DFT results

DFT (r2SCAN) predicts that the (011) surface of LaFe3O6 (space group Iba2) (remark: perhaps lowered by a distortion) has a surface energy of 1.1 J/m2.